Formula, Case, Theory, Remark, IR intensity per cell with the field normal to the surface [km/mol]
otherwise H-passivated (111) surface of Si, "band of the antisymmetric P-H stretch of PH2 bonded to Si (one mode per cell) at the reacting site after the step PH3(g) → PH2* + H* (at two neighbouring top atoms (bare Si and bare Si)), 1.2 nm² cell", GGA-PBEsol, not checked against measurements; the product may have lower forms, 0.0